Simulation summary

Within r²SCAN+SOC, α′-Ca(BH4)2 (I-42d, tetragonal) is found to have a magnitude of the valence-band spin splitting of 0.00 meV and a CB spin splitting of 0.00 meV.

Within r²SCAN+rVV10, FrCeCuS3 (Cmcm) is found to have an E_form of -1.60 eV per atom.

Within r²SCAN, erbium titanium silicide (Er2Ti3Si4) (P41212, tetragonal) (remark: 4f moments left out) is found to have a relative change in magnetic moment per unit volumetric strain, (dM/M)/(dV/V) of 5.04 and a bulk modulus under hydrostatic loading of 121 GPa.

Within r²SCAN+rVV10, As2 Cl3 La4 (P-3m1, trigonal) is found to have a reflectivity (450 nm) of 20 %, a reflectivity (550 nm) of 14 %, a reflectivity (633 nm) of 7 % and a reflectivity (650 nm) of 8 %.

Within r²SCAN, barium indium neptunium oxide (Ba3In2NpO9) (P-3m1, trigonal) is found to have a volume per atom of 15.3 Å³ per atom.

the V-Ni-Pd compound VNi2Pd (I4/mmm, tetragonal) was studied in r²SCAN, where its ρλ figure of merit along the worst transport axis equals 16.0 ×10⁻¹⁶ Ω m².

Within r²SCAN+U+rVV10, rubidium silver cobalt chloride (Rb3AgCo2Cl8) (P-3m1, trigonal) is found to have a m_e* in the ab plane of 8.2 mₑ and an effective electron mass in the c direction of 13 mₑ.

Within r²SCAN, ordered SrMg0.5Zn1.5In2 (P-4m2, tetragonal) is found to have a reflectivity (450 nm) of 57 %, a reflectivity (550 nm) of 56 %, a reflectivity (633 nm) of 59 % and a reflectivity (650 nm) of 58 %.

Within r²SCAN shifted to the HSE06 gap, barium palladium sulfide (BaPd2S3) (P41212, tetragonal) is found to have an ordinary refractive index at 589 nm of 2.89 and a n_c(589 nm) of 3.64.

calcium palladium phosphide (CaPd4P2) (P42/mnm, tetragonal) was studied in r²SCAN, where its 4d-projected electron count per Pd site in the occupied bands equals 9.3, its occupied Pd 4d band centre relative to E_F equals -3.51 eV, its 3p-projected electron count per P site in the occupied bands equals 3.8 and its occupied P 3p band centre relative to E_F equals -4.51 eV.

Within r²SCAN, the Ba-La-Ag compound BaLa2Ag3 (P4/mmm, tetragonal) is found to have a G of 15.4 GPa, a Young's modulus of elasticity of 41.1 GPa, a Poisson's ratio of 0.34, a mass density of 6.88 g/cm^3, a bulk modulus under hydrostatic loading of 42.2 GPa and a universal elastic anisotropy index of 0.24.

Cs1 O6 Sb1 Te1 (Imma, orthorhombic) was studied in r²SCAN, where its Te–O nearest-neighbor distance equals 1.91 Å, its Sb–O nearest-neighbor distance equals 1.95 Å and its Cs–O nearest-neighbor distance equals 3.09 Å.

Ag2 Fe2 O5 S2 Sr3 (I4/mmm, tetragonal) was studied in r²SCAN, where its main component V_zz of the EFG tensor at Ag equals -2.08 ×10²¹ V/m², its (V_xx − V_yy)/V_zz at the Ag site equals 0.00, its main component V_zz of the EFG tensor at Fe equals 4.91 ×10²¹ V/m², its (V_xx − V_yy)/V_zz at the Fe site equals 0.00, its main component V_zz of the EFG tensor at S equals 6.75 ×10²¹ V/m² and its (V_xx − V_yy)/V_zz at the S site equals 0.00.

B1 K1 Li2 N2 (I4/mmm, tetragonal) was studied in r²SCAN, where its energy separation ΔE to the next valence band equals 0.00 eV.

Within r²SCAN+rVV10, magnesium zirconium selenide (MgZrSe3) (P21/m, monoclinic) is found to have an avg. Bader vol. (Mg) of 6.1 Å³, an avg. Bader vol. (Zr) of 13.4 Å³ and an avg. Bader vol. (Se) of 33.6 Å³.

the Sc-Pt-Al compound Sc2Pt3Al (R-3m, rhombohedral) was studied in r²SCAN, where its CIE L* equals 75, its CIELAB a* equals 3, its b* equals -4 and its colour coordinate C* (CIELAB) equals 5.

Within r²SCAN shifted to the HSE06 gap, Ba4LaRu3O12 (Cm) is found to have a RI at 589 nm (along a) of 2.57, a real part of the refractive index for E ∥ b at 589 nm of 2.56 and a refractive index n for 589 nm light polarised normal to (001) of 4.30.

Within r²SCAN, Hf2PdZn6 (P-3m1) is found to have a CIE L* of 79, a CIELAB a* of 3, a b* of 7 and a colour coordinate C* (CIELAB) of 7.

sodium calcium lutetium fluoride (Na2CaLuF8) (I-4m2, tetragonal) was studied in r²SCAN, where its plasma frequency equals 1.18 eV, its root-mean-square Fermi velocity equals 1.16 ×10⁵ m/s, its ρλ equals 43.4 ×10⁻¹⁶ Ω m², its ħω_p,min equals 1.01 eV, its highest plasma frequency ω_p in any direction equals 1.25 eV and its resistivity–mean free path product along the best axis equals 39.3 ×10⁻¹⁶ Ω m².

cesium scandium neptunium sulfide (CsScNpS5) (Cmcm, orthorhombic) was studied in r²SCAN+rVV10, where its fully spin-polarised energy range at the top of the valence band equals 0.66 eV and its CBM offset between the two spin channels equals 0.83 eV.

Within r²SCAN, neptunium-237 Mössbauer spectra of lithium bismuth neptunium selenide (Li3Bi2NpSe6) (C2/m, monoclinic) is found to have a δ_IS (Np, rel. to NpAl2) of 23 mm/s.

Within r²SCAN, the La-Zn-Al compound La2Zn5Al3 (Ibam, orthorhombic) is found to have a Zn–Al nearest-neighbor distance of 2.52 Å, a Zn–Zn nearest-neighbor distance of 2.54 Å and a La–Zn nearest-neighbor distance of 3.28 Å.

Within r²SCAN+rVV10 shifted to the HSE06 gap, C4H9N (P21/c) is found to have a direct optical absorption onset E_onset at 1 μm⁻¹ of 5.95 eV, a calculated absorption onset relative to the band gap of 0.33 eV, a direct optical absorption onset E_onset at 10 μm⁻¹ of 7.75 eV, an α at 589 nm (direct transitions only) of 0.00 per μm and an ideal solar cell efficiency for a 0.5 μm thick absorber with direct absorption only of 0.0 %.

actinium copper osmium oxide (AcCuOsO6) (P1, triclinic) was studied in r²SCAN, where its net magnetization equals 0.00 μB/atom.